At the DFT (r2SCAN) level, Au1 La2 Pd3 Zn4 (space group P-4m2, no. 115) shows a bulk modulus K of 96 GPa.
According to r2SCAN+rVV10, La3SnO (space group C2/m) has a bulk modulus K of 57 GPa.